Calculated properties

| crystal | symmetry | system | functional | remark | result |
|---|---|---|---|---|---|
| FeAlO₃ | Amm2 | - | mBEEF | not the ground state | largest spin moment on one atom 4.094 μB |
| SrRuTeO6 | P312 | -2.4% uniaxial strain along [0001], other dimensions held | BEEF-vdW | - | largest spin moment on one atom 1.471 μB; energy relative to the unstrained cell 3.182 meV/atom; uniaxial stress, positive in tension -2.509 GPa |